DFT results

Crystal & Symmetry & Case & Theory & Remark & Phonon frequency at 50% thermal conductivity accumulation [THz] & Cutoff phonon mean free path for 50% accumulation of κ_lat [nm] \\
\hline
diamond-cubic Ge & - & substitutional In, q = -1, defect density 1×10²⁰ cm⁻³, RTA at 300 K, without phonon-carrier scattering & PBEsol (partly with r2SCAN force constants) + T-matrix and Boltzmann transport & the same calculation in r2SCAN missed its lab check on dopants that give free carriers; the host's gap nearly or wholly closes in this functional & 1.0 & 790 \\
wurtzite GaN & No. 186 & Ga-site Ca, q = -1, defect density 1×10²⁰ cm⁻³, RTA at 300 K, without phonon-carrier scattering & HSE06 (partly with r2SCAN force constants) + T-matrix and Boltzmann transport & the same calculation in r2SCAN missed its lab check on dopants that give free carriers; the defect's scattering is probably a little low & 2.5 & 420 \\
2H-AlN & - & N-site C, q = -1, defect density 1×10²⁰ cm⁻³, RTA at 300 K, without phonon-carrier scattering & PBEsol (partly with r2SCAN force constants) + T-matrix and Boltzmann transport & the same calculation in r2SCAN missed its lab check on dopants that give free carriers; the defect's scattering is probably a little low; the change in the bonds probably reaches beyond the atoms calculated & 4.7 & 270 \\
zincblende GeSi & - & Ge-site S, ordered model, q = +1, S = 1/2, without phonon-carrier scattering, n_def = 1×10²⁰ cm⁻³, T = 300 K, within the RTA & r2SCAN + T-matrix and Boltzmann transport & this method missed its lab check on dopants that give free carriers; leaves out scattering by the defect's spin or reorientation; rough, as its electronic state depends on the k-points; the real, disordered material conducts heat much less well; its structure depends on the supercell's size & 1.5 & 550 \\
c-Si & - & substitutional Pt, q = +1, 1 unpaired spin, defect density 1e20 cm⁻³, RTA at 300 K without phonon-carrier scattering & HSE06 (partly with r2SCAN force constants) + T-matrix and Boltzmann transport & the same calculation in r2SCAN missed its lab check on dopants that give free carriers; leaves out scattering by the defect's spin or reorientation; rough, as its electronic state depends on the k-points & 4.2 & 50 \\
C & Fd-3m & Sb on C's site, charge +1, no free-carrier scattering, 1e20 defects/cm³, 300 K, relaxation-time approximation & PBEsol (partly with r2SCAN force constants) + T-matrix and Boltzmann transport & the same calculation in r2SCAN missed its lab check on dopants that give free carriers; from a small supercell, whose images affect the defect strongly & 13 & 110 \\
bixbyite In2O3 & Ia-3 & H on O's site, charge +1, no free-carrier scattering, 1e20 defects/cm³, 300 K, relaxation-time approximation & r2SCAN + T-matrix and Boltzmann transport & this method missed its lab check on dopants that give free carriers; the defect's scattering is probably a little low; rough, as an atom is too loosely held to be harmonic & 1.2 & 170 \\
alpha-Ga2O3 & - & H interstitial defect, q = +1, defect density 1×10²⁰ cm⁻³, RTA at 300 K, without phonon-carrier scattering & HSE06 (partly with r2SCAN force constants) + T-matrix and Boltzmann transport & the same calculation in r2SCAN missed its lab check on dopants that give free carriers; the defect's scattering is probably a little low & 2.5 & 58 \\
zinc-blende InAs & F-43m & H on As's site, charge +2, H relaxed off the site, like an interstitial beside a vacancy, no free-carrier scattering, 1e20 defects/cm³, 300 K, relaxation-time approximation & r2SCAN + T-matrix and Boltzmann transport & this method missed its lab check on dopants that give free carriers; the defect's scattering is probably a little low; the host's gap nearly or wholly closes in this functional & 0.72 & 280 \\
4H-SiC & P63mc & Ta on Si's site, 4H polytype, quasi-cubic (k) Si site, charge +1, no free-carrier scattering, 1e20 defects/cm³, 300 K, relaxation-time approximation & PBEsol (partly with r2SCAN force constants) + T-matrix and Boltzmann transport & the same calculation in r2SCAN missed its lab check on dopants that give free carriers; the defect's scattering is probably a little low; from a small supercell, whose images affect the defect strongly & 5.6 & 94 \\
zinc-blende BP & F-43m & Sn on P's site, charge -1, no free-carrier scattering, 1e20 defects/cm³, 300 K, relaxation-time approximation & r2SCAN + T-matrix and Boltzmann transport & this method missed its lab check on dopants that give free carriers & 6.0 & 95 \\
cubic AlP & - & P-site Cl, q = +2, defect density 1×10²⁰ cm⁻³, RTA at 300 K, without phonon-carrier scattering & HSE06 (partly with r2SCAN force constants) + T-matrix and Boltzmann transport & the same calculation in r2SCAN missed its lab check on dopants that give free carriers; the defect's scattering is probably a little low & 3.4 & 57 \\